DFT results

When the (100) surface of BaMg2Pt [Cmcm, no. 63] (BaMg2Pt termination above BaMg2Pt) is calculated with DFT-r2SCAN, the work function is 3.0 eV.
We ran DFT-r2SCAN on the (010) surface of CeNiGe2 [Cmcm, no. 63] (Ge termination above Ce) and found that its work function is 4.6 eV.
We ran DFT-r2SCAN on the (111) surface of Cr3Ga [Pm-3n, no. 223] (half a layer of Ga termination above 3 Cr) and found that its work function is 4.0 eV.
When the (001) surface of Er2Mo2C3 [C2/m, no. 12] (Mo termination above C) is calculated with DFT-r2SCAN, the work function is 4.3 eV.
We ran DFT-r2SCAN on the (101) surface of Sc2RuZn2 [I4/mmm, no. 139] (Sc termination above Zn) and found that its work function is 3.1 eV.
When the (101) surface of Ca2Pt2Cd [Immm] (ending in half a plane of Cd over Ca) is calculated with DFT-r2SCAN, the work function is 3.1 eV.
When the (111) surface of SrCaZnIn [F-43m, no. 216] (Sr termination above In) is calculated with DFT-r2SCAN, the work function is 2.3 eV.
We ran DFT-r2SCAN on the (10-11) surface of YNiCu4 [P-6m2, no. 187] (half a layer of Cu termination above YCu2) and found that its work function is 3.7 eV.